GGA-PBE run on YLuO3 (space group P3m1), -1% biaxial strain in the (11-20) plane finished: mean atomic volume = 13.1 Å3/atom